First-principles data

1. silicon (001) (clean, 2x1 reconstruction), band of the rock of SiH3 bonded to Si (2 modes per cell) at the reacting site after the step SiH4(g) → SiH3* + H* (at the two atoms of one dimer (bare Si and bare Si)), A_cell = 2.4 nm²: GGA-PBEsol (remark: the product may have lower forms) mean harmonic wavenumber weighted by IR intensity 493 cm-1
2. adsorbate-free W(110) surface, ordered monolayer of the carboxylic acid C7H6O2 (R-COOH → RCOO* + ½ H2, R = phenyl), molecules packed at 4.04 per nm², 2 to a cell: rev-vdW-DF2 (remark: this kind of calculation missed its lab check; such changes were mostly too negative) work function change upon coating -2.00 eV
3. (120) twin grain boundary in monoclinic HfO2: r²SCAN (remark: from thin grains and few k-points, so it can be tenths of an eV off; a lower structure may exist) topmost occupied level with respect to the bulk VBM -0.07 eV, lowest unoccupied state relative to the bulk CB minimum -0.11 eV
4. amorphous In-Ga-Zn oxide (In:Ga:Zn = 1:2:1), O atom (bonded to 1 In and 2 Ga; 3.68 Å from the defect) at an O vacancy holding one H (charge -1; as H on metal; the missing O was bonded to 3 Ga; nearest metals Ga at 1.4 Å, Zn at 2.0 Å, Ga at 2.3 Å, Zn at 3.0 Å and Ga at 3.2 Å): HSE06 on r²SCAN geometries (remark: such values missed their lab check; a learned potential made the glass; metals trap two of the electrons, and in HSE06 such forms are almost never as stable as charge +1) oxygen-17 quadrupolar coupling C_Q 5.86 MHz
5. gaseous SiH3(CH2Ph), name: (benzyl)silane: PBE0-D3(BJ)//ωB97X-D3(BJ) (remark: not checked against measurements) IE_v 8.53 eV, ionization energy (adiabatic) 8.22 eV
6. NH3 on unpassivated, bare Pt(111), 0.94 intact molecules per nm²: r²SCAN+rVV10 deformation energy of the surface 0.05 eV, deformation energy of the adsorbate 0.02 eV, ΔE_int of the deformed adsorbate and slab -1.38 eV, nonlocal correlation contribution to the adsorption energy (dispersion) -0.20 eV, change in vibrational zero-point energy (ZPE) due to adsorption 0.12 eV, highest-frequency harmonic mode of the adsorbate 3544 cm-1
7. O vacancy with added NH near the interface of amorphous HfO2 on amorphous InGa3Zn2O8, z = 0.7 Å into amorphous InGa3Zn2O8, with z = 0 at interface 1: HSE (remark: one site in one model; the passivant doesn't stay bonded at the defect; this method missed its lab check) isotropic hyperfine coupling constant A_iso of the 14N nucleus with the most spin density, charge state +4 20.9 MHz
8. gas-phase dissociative ionization e⁻ + tBuNH2 → CH3C(CH2)(CH3)NH2⁺ (rearranged) + H + 2 e⁻, parent molecule: tert-butylamine: ωB97M-V//ωB97X-D3(BJ) thermochemical threshold at 0 K 9.12 eV
9. gas-phase electron-impact dissociative ionization e + WHCl3 → WCl3⁺ + H + 2e: ωB97M-V//ωB97X-D3(BJ) (remark: not checked against measurements; a ground state's spin is unsure) thermochemical threshold at 0 K 11.13 eV
10. wurtzite AlN (space group P6_3mc, hexagonal), vacancy–C defect pair (V_Al–C_N), charge -1, spin 1/2, about Cs symmetry, nucleus: Al with 3 N at 1.87 to 1.92 Å and 1 C at 1.94 Å, 3.12 Å from the atom with the most spin: r²SCAN on HSE06 geometries (remark: this charge is never the stable one) quadrupole coupling constant CQ(²⁷Al) 5.62 MHz, spin density integrated over the atom's Voronoi cell 0.000 electrons
11. gas-phase ligand exchange Ir(C2H4)2Cp + Al(CH3)3 → Ir(C2H4)2(CH3) + Al(CH3)2Cp: PW6B95-D3(BJ)//ωB97X-D3(BJ) (remark: not checked against measurements) enthalpy change from reactants to products at 298 K 140.2 kJ/mol
12. isolated Ar⁰–Xe⁰ atom pair, lowest-energy electronic solution found, vs. two non-interacting atoms: scalar-relativistic r²SCAN (remark: this method missed its lab check on noble gases' repulsion below 80 eV) potential energy of interaction with the atoms 2 Å apart 8.904 eV, potential energy of interaction with the atoms 2.2 Å apart 4.980 eV, potential energy of interaction with the atoms 2.4 Å apart 2.723 eV, potential energy of interaction with the atoms 2.6 Å apart 1.451 eV, potential energy of interaction with the atoms 2.8 Å apart 0.749 eV, potential energy of interaction with the atoms 3 Å apart 0.372 eV